Computed values

SrF2 (space group Fm-3m), fluorite-type structure, in tension along [110], other stresses relaxed by DFT-r2SCAN (remark: past the first instability in r2SCAN) => interatomic distance of the most elongated Sr-F neighbor pair at 30% strain in tension 2.998 Å, interatomic distance of the most elongated Sr-F neighbor pair at 32.5% strain in tension 3.048 Å